Computed values

| Crystal | Symmetry | Case | Method | Remark | Result |
|---|---|---|---|---|---|
| rhombohedral potassium niobate | R3m | -2% equibiaxial strain in (112̄0) | AM05 | - | energy relative to the unstrained cell 8.795 meV/atom; mean in-plane stress, positive in tension -5.284 GPa |
| MgSc₂Ni | P4/mmm | - | MACE-MPA-0 (machine-learned potential) | - | elastic constant C44 42.07 GPa; Poisson's ratio (Hill average) 0.286; longitudinal speed of sound in a polycrystal 5.239 km/s; transverse speed of sound in a polycrystal 2.867 km/s; elastic Debye temperature 351.9 K |
| In4Al2NAs5 | Pm | - | MACE-MPA-0 (machine-learned potential) | - | shear modulus (Hill average) 25.99 GPa; Young's modulus (Hill average) 68.77 GPa; Poisson's ratio (Hill average) 0.323; Vickers hardness (empirical estimate) 3.925 GPa; longitudinal speed of sound in a polycrystal 4.429 km/s; transverse speed of sound in a polycrystal 2.266 km/s |
| TaNb₃CN | Cm | lattice parameters set to TaMo₃CN values | PBEsol | - | density of states within about 0.2 eV of the Fermi level 0.620 states/eV per atom; Drude plasma energy (mean over directions) 5.425 eV; resistivity times mean free path, ρλ (mean over directions) 8.343 10⁻¹⁶ Ω m² |
| Nb₃Rh | Pm3̄n | +1.5% equibiaxial strain in (001) | PET-MAD-S 1.6 (machine-learned potential) | without LO-TO splitting | highest zone-center phonon frequency 289 cm-1 |
| Zn₃Ga | I4/mmm | - | r2SCAN | - | density of states within about 0.2 eV of the Fermi level 0.287 states/eV per atom; mean Fermi velocity 14.45 10⁵ m/s; Drude plasma energy (mean over directions) 11.74 eV; Drude plasma energy (in the basal plane) 11.79 eV; Drude plasma energy (along c) 11.62 eV; resistivity times mean free path, ρλ (mean over directions) 6.036 10⁻¹⁶ Ω m² |
| ordered Hg₀.₅Zn₀.₅Se | I4̄2d | - | r2SCAN+D3(BJ)-ATM | - | formation energy -0.53 eV/atom |
| In₄SOTe₄ | Imm2 | - | BEEF-vdW | doubtful: it includes the strain energy of another functional's geometry | energy of mixing from In2STe2 and In2OTe2 in the I41md structure 1.399 meV/atom |
| Mn2CoGa | F-43m | +1.2% biaxial strain in the (001) plane | PBEsol+DMFT | - | largest lasting moment of a d shell in the paramagnet 3.252 μB; largest instantaneous moment of a d shell 3.483 μB |
| In₃GaP₂As₂ | Amm2 | [100], [010] shear strain component = +2.25% | r2SCAN | - | lowest optical phonon at the zone centre (negative if imaginary) 47.11 cm⁻¹ |
| La4Te3SeS2 | Pm | - | rVV10 | - | formation energy -1.72 eV/atom |
| sodium zinc arsenate | I4̄ | - | HSE06 | - | calculated band gap 5.04 eV |
| Sr₄TiSnO₈ | C2/m | - | PBEsol | - | lattice constant a 12.47 Å; lattice constant b 5.592 Å; lattice constant c 5.638 Å; density 5.449 g/cm³; mean distance to the nearest neighbour 2.105 Å; β of the conventional cell 90.02 ° |
| KNaTeBr₆ | P312 | - | r2SCAN+D3(BJ)-ATM | - | calculated band gap 2.78 eV |
| Cd₂PbSe₂S₂ | Fmm2 | - | LDA | - | calculated smallest direct gap 0.441 eV |
| Ir₅Pt | Cmmm | +1% equibiaxial strain in (001) | r2SCAN+SOC | - | density of states within about 0.2 eV of the Fermi level 0.982 states/eV per atom |
| In₅AlP₂As₄ | R3 | - | PBEsol+D3(BJ) | - | volume 25.4 Å³/atom |
| Li₃Zn | P4/mmm | - | r2SCAN | doubtful | mean Fermi velocity 6.575 10⁵ m/s |
| MgSbSe2Br | C2/m | - | HSE06 | - | calculated smallest direct gap 2.326 eV |
| β-tin telluride | - | +2% biaxial (111) strain at constant perpendicular cell length | r2SCAN | - | energy relative to the unstrained cell 7.664 meV/atom; mean in-plane stress, positive in tension 1.836 GPa |
| Ba₂ScRuO₆ | Fm3̄m | - | rMS-RPBEl | not the ground state | net magnetic moment 0.30 μB/atom |
| Ti₂Pt₂GeSi | R3m | - | LDA | - | formation energy -0.95 eV/atom |
| NbVMo₂ | Fm3̄m | - | PBEsol | - | volume 15.2 Å³/atom |
| Mo₃Cr | Pm3̄n | - | PET-OMAD-S (machine-learned potential) | without LO-TO splitting | highest zone-center phonon frequency 290 cm-1 |